| crystal | symmetry | system | theory | remark | result |
|---|---|---|---|---|---|
| Sr$_2$AgSbO$_6$ | I4/m | - | LDA | - | average electron effective mass 1.08 m_e |
| MgAg$_2$SnSe$_4$ | I$\bar{4}$ | Hg at the Ag position (site 2 of 2), substitution level 1/8 | PBEsol | - | energy of substitution 0.34 eV |
| Ti$_2$Sn$_3$S$_4$Se$_6$ | Cm | - | r2SCAN-L | doubtful | directionally averaged hole effective mass (harmonic mean) 0.421 m_e |
| AuSn | P4/mmm | (110) surface, 19.5 Å film | PBEsol | - | density of states within about 0.2 eV of the Fermi energy 0.413 states/eV per atom |
| In3PSb2 | P3m1 | Se substituting for P (site 2 of 2), 1 in 6 | r2SCAN | - | energy of substitution -0.38 eV |
| LiZrCoGe | F-43m | neutral Co-on-Li antisite, 32-atom cell | r2SCAN | - | avg. 1NN radial relaxation around the defect (+ outward, − inward) -0.001 Å; greatest distance moved by any host atom 0.015 Å |
| rock-salt TmAs | Fm-3m | - | PBEsol | - | computed energy gap 0.00 eV |
| AgAlS$_2$ | P3m1 | Nb at the Ag position, substitution level 1/9 | r2SCAN | - | total magnetization of the cell 4 μ_B; maximum local spin moment 1.920 μ_B |
| IrAl$_2$ | P$\bar{6}$2m | (10$\bar{1}$0) face, 12.3 Å thick | HSE06 | - | computed energy gap 0.00 eV |
| Nb$_2$Mo$_3$ | R$\bar{3}$m | (0001) face, 9.2 Å thick | HSEsol | - | density of states within about 0.2 eV of the Fermi energy 0.843 states/eV per atom |
| Sc6PdSi2 | P-62m | (10-10) surface, 18.9 Å film | HSE06 | - | computed energy gap 0.00 eV |
| Ti$_4$GeC$_2$P | P$\bar{6}$m2 | neutral vacancy on the Ti sublattice (site 2 of 2), vs. pure elements, 32 atoms/cell | PBEsol | - | defect formation energy 5.40 eV |
| TiRuNiAl | F$\bar{4}$3m | neutral Ti-on-Ni antisite, vs. pure elements, 32 atoms/cell | PET-OMat-S (machine-learned potential) | - | defect formation energy 0.79 eV |
| Sr$_2$CuSi$_2$O$_7$ | P$\bar{4}$2$_1$m | K at the Sr position, substitution level 1/8 | PBEsol | - | total magnetization of the cell 5 μ_B; maximum local spin moment 0.720 μ_B |
| RhAl$_3$S$_6$ | R$\bar{3}$ | (11$\bar{2}$0) face, 9.0 Å thick | HSE06 | - | computed energy gap 1.49 eV |
| Mg$_2$Ru$_2$Sn | - | (100)-oriented film, ≈10-Å-thick layer with the outermost Mg substituted by Ag, indices in the ordered crystal's lattice basis | HISS | doubtful: the cells may be in different spin or electronic states, so their differences needn't come from the stated change | net spin moment 0.47 μB/atom |